CuC2P3 (Cmcm) was studied in rVV10, where its density equals 2.962 g/cm³, its mean distance to the nearest neighbour equals 1.777 Å, its lattice constant a equals 3.741 Å, its lattice constant b equals 6.356 Å, its lattice constant c equals 17.02 Å and its mean distance from the P site to its first shell of neighbours equals 1.665 Å.

Within HSE06, CaMnS2O8 (C2/m) is found to have a density of 3.015 g/cm³, a mean distance to the nearest neighbour of 1.594 Å, a lattice constant a of 8.234 Å, a lattice constant b of 5.302 Å, a lattice constant c of 7.247 Å and a β of the conventional cell of 91.58 °.

CsCaBr2Cl (Cmmm) was studied in r²SCAN, where its density equals 3.478 g/cm³, its mean distance to the nearest neighbour equals 2.983 Å, its lattice constant a equals 10.71 Å, its lattice constant b equals 11.40 Å, its lattice constant c equals 5.763 Å and its mean distance from Cl to its 2 nearest neighbours equals 2.702 Å.

Within PBEsol, A15 V3Ga (Pm-3n) (+3% biaxial strain in the (001) plane) is found to have a density of 6.831 g/cm³, a mean distance to the nearest neighbour of 2.370 Å, a shortest distance from V to its first shell of neighbours of 2.285 Å, a longest distance from V to its first shell of neighbours of 2.981 Å and a strain normal to the (001) plane of -3.141 %. Measurements on unstrained V3Ga (A15 (Cr3Si type), Pm-3n) find a density of 6.6 g/cm³.

Within PBEsol, LaMnCoP2 (I-4m2) is found to have a density of 6.770 g/cm³, a mean distance to the nearest neighbour of 2.376 Å, a lattice constant a of 3.787 Å, a lattice constant c of 10.77 Å and a mean distance from the La site to its 22 nearest neighbours of 3.362 Å.

P2Te (P21/m) was studied in r²SCAN+D3(BJ), where its density equals 4.396 g/cm³, its mean distance to the nearest neighbour equals 2.328 Å, its lattice constant a equals 5.239 Å, its lattice constant b equals 3.588 Å, its lattice constant c equals 7.952 Å and its β of the conventional cell equals 106.7 °.

GdCuMnGe2 (I-4m2) was studied in PBEsol, where its density equals 8.309 g/cm³, its mean distance to the nearest neighbour equals 2.559 Å, its lattice constant a equals 4.007 Å, its lattice constant c equals 10.48 Å and its mean distance from the Gd site to its 16 nearest neighbours equals 3.198 Å.

Pt3P2 (P-4m2) was studied in r²SCAN, where its density equals 13.72 g/cm³, its mean distance to the nearest neighbour equals 2.334 Å, its lattice constant a equals 3.566 Å, its lattice constant c equals 6.159 Å and its mean distance from the Pt site to its first shell of neighbours equals 2.505 Å.

Within r²SCAN, BeZnS2 (Pmc21) is found to have a density of 3.405 g/cm³, a mean distance to the nearest neighbour of 2.168 Å, a lattice constant a of 3.601 Å, a lattice constant b of 6.297 Å, a lattice constant c of 5.957 Å and a shortest distance from Zn to another atom of 2.309 Å.

Zr3CuPtNiAl3 (P-6) was studied in r²SCAN, where its density equals 7.428 g/cm³, its mean distance to the nearest neighbour equals 2.605 Å, its lattice constant a equals 6.665 Å, its lattice constant c equals 3.904 Å and its mean distance from the Cu site to its 9 nearest neighbours equals 2.720 Å.

Within r²SCAN, Ti3TaNb2W3Al3 (Cmm2) is found to have a density of 9.613 g/cm³, a mean distance to the nearest neighbour of 2.754 Å, a lattice constant a of 4.637 Å, a lattice constant b of 13.91 Å, a lattice constant c of 6.121 Å and a mean distance from Nb to its 14 nearest neighbours of 2.969 Å.

Within r²SCAN, PtB (Cmcm) is found to have a density of 15.81 g/cm³, a mean distance to the nearest neighbour of 1.994 Å, a lattice constant a of 3.530 Å, a lattice constant b of 7.530 Å, a lattice constant c of 3.255 Å and a mean distance from the Pt site to its 7 nearest neighbours of 2.437 Å. As measured, PtB (hexagonal, P63/mmc) has a density of 17.25 g/cm³ (theoretical density from lattice).